Computed values

CaNb$_{15}$C$_{8}$ (calcium niobium carbide) (space group Cm) was studied in DFT-r2SCAN, where its net spin moment equals 0.0 μ_B/atom.
ordered Cd$_{0.2}$Zn$_{0.8}$S (space group P3m1) was studied in DFT-r2SCAN, where its net spin moment equals 0.0 μ_B/atom.